First-principles data

[HSE06 hybrid DFT] triclinic W₂HgZn₃O₈ (No. 1) (remark: doubtful: the cell and its end members may not have kept one structure): energy of mixing ΔE_mix (reference states: Zn₂WO₄ and Hg₂WO₄, both in space group C2/c) = -43.88 meV/atom
[N12-SX] monoclinic WHgZnO₄ (No. 9) (remark: doubtful: it includes the strain energy of another functional's geometry): energy of mixing ΔE_mix (reference states: Zn₂WO₄ and Hg₂WO₄, both in space group C2/c) = -110.7 meV/atom